Calculated properties

With r²SCAN+rVV10, we obtain for Fm-3m BaS(100) covered by Pm-3m LaMg(100) a shortest film–substrate distance of 2.92 Å and a potential step due to the interface dipole of 0.53 eV.